{"compound": "Si₂H₆(ad) → SiH₃SiH₂(ad) + H(ad) on Ni/Si-terminated NiSi(111) precovered with PF₃ at 2.6 × 10¹⁴ cm⁻²", "system": "1.16 nm² cell", "method": "r2SCAN+rVV10//rev-vdW-DF2", "remark": "the same calculation in rev-vdW-DF2 missed its lab check on clean surfaces' barriers; the layer rearranges into a higher form than its reference, and a lower one may exist; it binds differently on the clean surface; the clean surface's value is doubtful", "ΔETS relative to the clean surface (gas-phase reference for both) [eV]": 0.46}
{"compound": "TiSi₂(111) surface reaction SiHCl₃* → SiCl₃* + H* (C54 structure, Si-terminated slab, 8.8 at./nm² of preadsorbed Br)", "system": "1.36 nm² cell", "method": "r2SCAN+rVV10//rev-vdW-DF2", "remark": "the same calculation in rev-vdW-DF2 missed its lab check on clean surfaces' barriers; the layer has a lower arrangement that the search missed; the surface itself rearranges; the search may have missed a lower arrangement of the layer; may include a further rebuilding of the surface; the layer is metastable; the clean surface's value is doubtful", "ΔETS relative to the clean surface (gas-phase reference for both) [eV]": 1.87}